Calculated properties

trigonal TaWSe$_3$Te in P3m1, #156 by LDA+SOC → D(E) averaged from about 0.2 eV below to about 0.2 eV above E$_F$ 0.562 states/eV per atom
LaYO3 in P3m1, at 5 GPa by PET-OMat-S (machine-learned potential) → minimum optical phonon frequency ω$_{min}$ at the Γ point (imaginary modes negative) 119.4 cm⁻¹
trigonal Sn$_2$S$_3$Se in P3m1, #156 by DFT (LDA) → computed bandgap 0.4 eV
A15 Nb3Si in Pm-3n, at 6 GPa by DFT-PBEsol → D(E) averaged from about 0.2 eV below to about 0.2 eV above E$_F$ 1.232 states/eV per atom
Bi2FeAlO6 in #146, sheared by +1.12% between the [0001] and [11-20] axes by DFT-PBEsol → average distance from each atom to its closest neighbor 1.994 Å, shortest bond length from Bi to its first coordination sphere 2.301 Å, d$_{max}$ from Bi to its first coordination shell 2.475 Å
orthorhombic TaHfCo$_4$Si$_4$ in Cmmm, #65 by DFT-PBE → D(E) averaged from about 0.2 eV below to about 0.2 eV above E$_F$ 0.488 states/eV per atom
trigonal WSnS$_2$Se$_2$ in P3m1, #156 by optB88-vdW → average volume per atom 22 Å^3/atom
cubic titanium orthosilicate in F-43m, #216 by MACE-MPA-0 (machine-learned potential) → compression modulus 105 GPa
Pb2HfZrO6 in P4/mmm by DFT (r2SCAN) (remark: doubtful) → electron effective mass m* 0.29 m₀
cubic InAl$_3$P$_4$ in P-43m, #215 by DFT-PBE (remark: without LO-TO splitting) → maximum zone-center phonon frequency (no LO-TO splitting) 413 cm⁻¹
Fe4N in P-43m by DFT-PBE → D(E) averaged from about 0.2 eV below to about 0.2 eV above E$_F$ 1.177 states/eV per atom, DOS spin polarization near E$_F$ -58.64 %, maximum atom-resolved spin moment 1.795 Bohr magnetons; vs experiment: Fe4N (E2_1 cubic, Pm-3m): ordered moment = 2.98 μB (for Fe, 1a site)
orthorhombic AlGa$_2$As$_2$Sb in Imm2, #44, under uniaxial strain of +2.25% in the [100] direction, other dimensions fixed by DFT-PBEsol → elastic strain energy 4.517 meV per atom, stress along the uniaxial loading direction (positive for tension) 2.583 GPa